First-principles data

PET-OMat-S (machine-learned potential) predicts that TiGeSi₄N₈ (space group I4̄) has a lowest zone-center optical phonon frequency (negative if imaginary) of 142.4 cm-1.

PET-OMAD-S (machine-learned potential) predicts that a sheet of GeSe has a lowest zone-center optical phonon frequency (negative if imaginary) of 188.8 cm-1.

PET-OMat-S (machine-learned potential) predicts that TaSi₅C₆ (space group P3m1) has a lowest zone-center optical phonon frequency (negative if imaginary) of 72.76 cm-1.

GGA-PBE predicts that MgCd2SSe2 (space group Imm2) (-1.2% biaxial strain in the (001) plane) has a lowest zone-center optical phonon frequency (negative if imaginary) of 43.06 cm-1.

LDA predicts that Zr₅C₃Si₂ (space group R3̄m) has a lowest zone-center optical phonon frequency (negative if imaginary) of 76.41 cm-1.

GGA-PBEsol gives Na₂PdC₂ (space group P3̄m1) a lowest zone-center optical phonon frequency (negative if imaginary) of 88.74 cm-1.

rigid-ion Morse (force field) predicts that ordered Sn₀.₅Ge₀.₂₅Si₀.₂₅O₂ (space group Cmm2) (+3% biaxial strain parallel to (010)) has a lowest zone-center optical phonon frequency (negative if imaginary) of -69.25 cm-1.

PET-MAD-S 1.6 (machine-learned potential) gives CsKCl2 (space group Cmcm) a lowest zone-center optical phonon frequency (negative if imaginary) of 29.86 cm-1.

GGA-PBEsol gives C15 Laves phase BaPd₂ (space group Fd3̄m) a lowest zone-center optical phonon frequency (negative if imaginary) of 86.85 cm-1.

SevenNet-l3i5 (machine-learned potential) predicts that IrCo3GeSi3 (space group R3) (at 3 GPa) has a lowest zone-center optical phonon frequency (negative if imaginary) of 95.80 cm-1.

PET-OMAD-S (machine-learned potential) gives B₆Al₂P₇As (space group P3m1) a lowest zone-center optical phonon frequency (negative if imaginary) of 55.42 cm-1.

GGA-PBEsol gives ordered In₀.₅Al₀.₅As₀.₅Sb₀.₅ (space group Pmm2) (keeping the InAlPSb lattice) a lowest zone-center optical phonon frequency (negative if imaginary) of 44.68 cm-1.

PET-OMAD-S (machine-learned potential) predicts that Al6PAs3Sb2 (space group Cm) has a lowest zone-center optical phonon frequency (negative if imaginary) of 51.88 cm-1.

GGA-PBE gives vacancy-ordered double perovskite cesium tin(IV) chloride (-3% biaxial strain parallel to (110)) a lowest zone-center optical phonon frequency (negative if imaginary) of 25.55 cm-1.

GGA-PBEsol predicts that palladium ditelluride (space group P3̄m1) (biaxially strained by -3% in the (0001) plane, cell otherwise fixed) has a lowest zone-center optical phonon frequency (negative if imaginary) of 96.35 cm-1.

GFN1-xTB (tight binding) gives ordered Hf₀.₂₅Ti₀.₇₅Se₂ (space group P4̄3m) a lowest zone-center optical phonon frequency (negative if imaginary) of -35.47 cm-1.

GGA-PBE predicts that Cd2HgS2Se (space group P3m1) has a lowest zone-center optical phonon frequency (negative if imaginary) of 23.52 cm-1.

SevenNet-0 (machine-learned potential) gives Fe₂IrNi₃B₆ (space group Amm2) (remark: doubtful: it relaxed to a cell whose proportions differ from the given one's by over 8%) a lowest zone-center optical phonon frequency (negative if imaginary) of 64.30 cm-1.

PET-OMat-S (machine-learned potential) predicts that PtPdSi (space group I4̄m2) (remark: doubtful) has a lowest zone-center optical phonon frequency (negative if imaginary) of 169.6 cm-1.

GGA-PBE gives rock-salt zirconium mononitride (space group Fm3̄m) (+3% uniaxial strain parallel to [111]) a lowest zone-center optical phonon frequency (negative if imaginary) of 459.8 cm-1.

GGA-PBEsol gives ZrGeO4 (space group I-4m2) (at 6 GPa) a lowest zone-center optical phonon frequency (negative if imaginary) of 160.1 cm-1, an average ε∞ of 4.358, a directionally averaged long-wavelength refractive index of 2.087 and a birefringence (ne − no) of 0.019.

PBEsol+D3 predicts that t-tellurium has a lowest zone-center optical phonon frequency (negative if imaginary) of 70.55 cm-1.

MACE-MPA-0 (machine-learned potential) gives La₂Ag₄CaCd (space group P4/mmm) a lowest zone-center optical phonon frequency (negative if imaginary) of 16.81 cm-1.

GGA-PBEsol predicts that ordered Mg₀.₅Cd₀.₅S₀.₅Se₀.₅ (space group Pmm2) (-1% biaxial strain parallel to (001)) has a lowest zone-center optical phonon frequency (negative if imaginary) of 60.13 cm-1 and an average ε∞ of 5.517.

GGA-PBE predicts that SrPbTi₂O₆ (space group P4mm) has a lowest zone-center optical phonon frequency (negative if imaginary) of 68.68 cm-1, an average ε∞ of 6.221, a directionally averaged long-wavelength refractive index of 2.494 and a birefringence (ne − no) of -0.164. In experiments on Pb0.5Sr0.5TiO3 (alloy), the refractive index is 2.27 (film, at 532 nm).

LDA gives indium monosulfide (space group P6̄m2) a lowest zone-center optical phonon frequency (negative if imaginary) of 23.81 cm-1.

MACE-MPA-0 (machine-learned potential) gives Ba₃HfTi₂O₉ (space group P3̄m1) a lowest zone-center optical phonon frequency (negative if imaginary) of -152.4 cm-1.

PET-OMat-S (machine-learned potential) predicts that RuMo₅N₆ (space group P3̄m1) has a lowest zone-center optical phonon frequency (negative if imaginary) of 86.74 cm-1.

SevenNet-0+D3(BJ) (machine-learned potential) gives Ca₂BiNbO₆ (space group Amm2) a lowest zone-center optical phonon frequency (negative if imaginary) of 37.78 cm-1.

r²SCAN gives cubic perovskite GeTiO₃ a lowest zone-center optical phonon frequency (negative if imaginary) of -241.9 cm-1.

PET-OMat-S (machine-learned potential) predicts that RuAl (space group P-6m2) (on the lattice of AgAl) has a lowest zone-center optical phonon frequency (negative if imaginary) of 146.2 cm-1.

GGA-PBEsol gives hafnia (space group P4₂/nmc) (uniaxial ε_[100] = +1.6%, ε⊥ = 0) a lowest zone-center optical phonon frequency (negative if imaginary) of -44.26 cm-1, an average ε∞ of 5.179 and a directionally averaged long-wavelength refractive index of 2.276. As measured, unstrained HfO2 (phase not stated) has an electronic permittivity of 4 (refractive index squared) and a refractive index of 2.122 (at 589 nm).